Simulation summary

[DFT (PBEsol)] CsMgAuSe₂ in P2/c (remark: doubtful: it relaxed to a cell whose proportions differ from the given one's by over 8%): εs = 10.3
[DFT (PBEsol)] ordered MgTe₀.₂Se₀.₈ in Immm (remark: doubtful): εs = 20.8
[DFT (r2SCAN)] Ba2AlNbO6 in Fm-3m (remark: doubtful: two programs disagree under PBEsol): εs = 27.9
[r²SCAN+D3(BJ)] K4SeSO6 in P3m1, -1% biaxial strain in the (0001) plane: εs = 7.2
[r²SCAN+D3(BJ)] Cs₂LiAlF₆ in P3̄m1, on the lattice of Cs2LiRhF6: εs = 8.1
[DFT (PBEsol)] RbScO₂ in P6₃/mmc: εs = 18.2
[DFT (r2SCAN)] Zn₂Sn₂GeO₈ in C2: εs = 11.8
[DFT (PBEsol)] BaPdO₃ in P6₃mc: εs = 15.0
[DFT (PBEsol)] KHClI in Pm: εs = 5.3
[DFT (r2SCAN)] NaAlS₂ in I4̄2d, on the lattice of AgAlS2: εs = 5.7
[DFT (PBEsol)] CsKBi₂O₄ in C2: εs = 14.2
[DFT (r2SCAN)] CdY₄Se₇ in Cm, on the lattice of MgY4Se7: εs = 19.8
[DFT (PBEsol)] layered antiperovskite Li₇O₂Br₃: εs = 12.2
[DFT (PBEsol)] CaB₂S₄ in Cccm: εs = 9.1
[DFT (PBEsol)] RbK₂LaCl₆ in R3, +3% uniaxial strain along [0001]: εs = 5.5
[DFT (PBEsol)] SrCu2O4 in I41/a (remark: doubtful): εs = 12.8